* Al0.3125Ga0.6875As0.5P0.5/In0.125Ga0.875As heterojunction, coherently strained to (001)-oriented GaAs: HSE06 + spin-orbit coupling conduction band offset of In0.125Ga0.875As with respect to Al0.3125Ga0.6875As0.5P0.5 -0.355 eV, valence band offset of Al0.3125Ga0.6875As0.5P0.5 with respect to In0.125Ga0.875As -0.392 eV, calculated E_g(Al0.3125Ga0.6875As0.5P0.5) 1.84 eV, calculated E_g(In0.125Ga0.875As) 1.09 eV
* ordered Mg0.5Hg0.5SnP2 (I-4): r2SCAN meta-GGA calculated band gap 0.95 eV
* cubic Nb(110)/monoclinic InTaO4(010): r2SCAN+rVV10 with HSE06 band edges (remark: this method failed a lab check: a barrier's change between two metals on one substrate) n-SBH 1.01 eV, p-SBH 4.35 eV
* orthorhombic PdF4(110) with a rhombohedral MoS2(0001) overlayer, fit 2: r2SCAN+rVV10 with HSE06 band edges valence band offset of MoS2 with respect to PdF4 1.70 eV, conduction band offset of MoS2 with respect to PdF4 0.154 eV